formula; space group; system; functional; result
Rb3PtO4; I4/mmm; neutral Rb vacancy (4-fold site), 32-atom cell, from the pure elements; r2SCAN meta-GGA; formation energy 3.1 eV
Ge2Sb2SeTe4; Cm; (010) surface, 11.8 Å film; DFT (PBEsol); conduction band minimum below the vacuum level 4.1 eV
rhombohedral V3Mo2(11-20) slab; R-3m; slab thickness = 8.5 Å; PET-MAD-S 1.6 (machine-learned potential); E_surf 3.0 J m-2
hexagonal TaCo6Ge6(10-11) slab; P6/mmm; slab thickness = 11.2 Å; r2SCAN meta-GGA; density of electronic states g(E) within roughly 0.2 eV on either side of the Fermi level 0.575 states/eV per atom